LAK on r²SCAN geometries predicts that an H atom (neighbours Zn at 1.60 Å (which has 3 O), Zn at 1.76 Å (3 O); nearest O at 2.64 and 2.67 Å) at an O vacancy holding one H (charge -1; as H on metal; the missing O was bonded to 1 In, 1 Ga and 2 Zn; nearest metals Zn at 1.8 Å, In at 2.0 Å, Ga at 2.2 Å, Zn at 2.3 Å and In at 3.4 Å) in amorphous InGaZnO4 (cooled at 270 K/ps) (remark: such values missed their lab check, which had only other elements; a learned potential made the glass; it may ionize in a larger cell; metals trap two of the electrons, and in HSE06 such forms are almost never as stable as charge +1; includes a lasting rearrangement of the glass) has a ²H quadrupolar coupling constant (C_Q) of 0.050 MHz and an asymmetry ηQ of the quadrupole coupling tensor of 0.80.